Computed values

MnCuGa [P-62m], (10-10) surface, 20.1 Å film by r²SCAN → surface energy 1.34 J/m²
GaAlFe6Si4 [P6/mmm, hexagonal] by PBEsol → magnetic moment per atom 0.67 μ_B/atom
BiZr8 [I4/mmm, tetragonal], V(Zr)× (next to 1 Bi and 11 Zr), supercell size: 27 atoms, chemical potential limit: Zr-rich by LDA (remark: doubtful: it includes the strain energy of another functional's geometry) → E_f 2.68 eV
BiSe2 [C2/m], sheet, 2 layers by HSE06+D3 → cleavage energy Ecl 0.39 J/m²
IrCu2Al9 [P4/mmm] by r²SCAN → length of lattice vector a 3.872 angstrom, c-axis lattice parameter 11.64 angstrom
InAgAuPd(100) [I-4m2, tetragonal], slab thickness = 4.2 Å by optPBE-vdW (remark: doubtful: it includes the strain energy of another functional's geometry) → surface energy 0.91 J/m²
PtCoZr4(101) [P4/mcc, tetragonal], slab thickness = 6.2 Å by r²SCAN → mean nearest-neighbour distance 2.603 angstrom, distance between the top and bottom atomic planes of the slab 4.669 angstrom, shortest interatomic distance 2.520 angstrom
Mo3NbTi2(010) [Amm2, orthorhombic], slab thickness = 6.5 Å by r2SCAN+SOC → workfunction 4.47 eV
Ba2Cu2Cd2S5 [C2/m], (100) surface, 13.2 Å film by r²SCAN → electron affinity χ 2.25 eV
Al2SrBa(100) [Cmcm, orthorhombic], slab thickness = 9.0 Å by r²SCAN → N(E) within ~0.2 eV of EF 1.157 states/eV per atom
InZn7Ca2 [C222, orthorhombic], Cu(Zn) (site 3 of 5), substitution level 1/21 by r²SCAN → N(E) within ~0.4 eV of EF 0.410 states/eV per atom
Hf3Zr4N7 [C2/m], neutral Hf vacancy (site 1 of 2), 42-atom cell, from the pure elements by PBEsol → E_f 2.89 eV
Ti3InS6 [R-3], Al substituting for In, 1 in 4 by r2SCAN+rVV10 → N(E) within ~0.4 eV of EF 0.610 states/eV per atom
Cd4TeSe2S [Pm, monoclinic] by PBEsol → average electron effective mass 0.06 m₀
RhTeBr [P3m1], sheet, 1 layer by HSE06+D3(BJ) (remark: doubtful: it includes the strain energy of another functional's geometry) → ΔHf -0.56 eV/atom
BiZr2Sc(001) [Cmcm, orthorhombic], slab thickness = 4.3 Å by HSE06 (remark: doubtful: it includes the strain energy of another functional's geometry) → surface energy 1.35 J/m²
Ca2Ir2InSn3 [Cm], (010) surface, 4.3 Å film by PET-OMat-S (machine-learned potential) → surface energy 0.82 J/m²
GeSi11C2 [Cm, monoclinic], B(C) (site 1 of 2), substitution level 1/6 by PBEsol → N(E) within ~0.4 eV of EF 0.098 states/eV per atom
Ga2Pt2Ba [I4/mmm, tetragonal], K(Ba), substitution level 1/5 by r2SCAN+SOC (remark: doubtful: it includes the strain energy of another functional's geometry) → substitution energy E_sub 1.74 eV
VCa2O4, film, in (010) orientation,, thickness ≈ 14 Å, indices referred to the ordered cell by PBEsol → computed band gap Eg 0.25 eV
TiCu2Al3 [Pm] by rVV10 → N(E) within ~0.4 eV of EF 0.425 states/eV per atom
AgAuSc(110) [P4/mmm, tetragonal], slab thickness = 5.0 Å by HSE06 → workfunction 3.76 eV
Ga2Ni5Pt2 [C2/m, monoclinic] by WC → N(E) within ~0.2 eV of EF 1.163 states/eV per atom
Nb3Ta8(001) [C2/m, monoclinic], slab thickness = 10.9 Å by PBEsol → workfunction 3.84 eV